Computed values

Calculations on an O atom (neighbours Zn at 1.98 Å (which has 5 O), Zn at 2.08 Å (6 O), In at 2.14 Å (5 O), In at 2.18 Å (5 O)) in amorphous In-Ga-Zn oxide (In:Ga:Zn = 3:1:1) (defect-free, quenched sample 8) with LAK ΔSCF on r2SCAN geometries (remark: not checked against measurements; a learned potential made the glass) yield a core-level O 1s binding-energy shift (relative to its element's mean in the defect-free film) of -0.33 eV. Calculations on an O atom (of a hydroxyl; neighbours Ga at 1.88 Å (which has 4 O), Zn at 1.98 Å (4 O); H at 1.037 Å; 1.04 Å from the defect) at interstitial H (charge +1; as a hydroxyl; nearest metals Ga at 2.3 Å, Zn at 2.4 Å, Ga at 2.4 Å, Ga at 2.6 Å and Zn at 2.7 Å) in amorphous gallium-zinc oxide (1:2 Ga:Zn) with r2SCAN ΔSCF (remark: a learned potential made the glass; without the cell's charged background, about 0.2 eV higher per unit of positive charge) yield a core-level O 1s binding-energy shift (relative to its element's mean in the defect-free film) of 1.27 eV. Calculations on an O atom (in C5CrO5; bonded to C; 2.7 Å above the adsorbate-free surface's top heavy atom; one of 4 alike) of the adsorbed product of the step Cr(CO)6 → Cr(CO)5* + CO on α-Al2O3 (0001) (hydroxylated, bridging OH: 15.3 nm⁻²) (coverage 0.73 per nm²) with r2SCAN ΔSCF on r2SCAN+rVV10 geometries (remark: not checked against measurements; the product may have lower forms) yield a core-level O 1s binding-energy shift (relative to O bonded to C in gaseous Cr(CO)6) of -2.10 eV, an initial-state part of the O 1s shift (relative to O bonded to C in gaseous Cr(CO)6) of -1.20 eV and a final-state (screening) part of the O 1s shift (relative to O bonded to C in gaseous Cr(CO)6) of -0.90 eV. With PBEsol ΔSCF on r2SCAN+rVV10 geometries, we obtain for an O atom (in C4H10O3P; bonded to H and P; donating an H bond to O) of reacted BuPO3H2 (split into C4H10O3P (on Mo) and H (on O)) on Mo(110), with half a layer of O in threefold hollows (2×1) (coverage 0.55 per nm²) (remark: not checked against measurements; other products may be lower) a core-level O 1s binding-energy shift (relative to O bonded to H and P in gaseous BuPO3H2, after adding the adsorbate-free surface's work function) of -0.95 eV.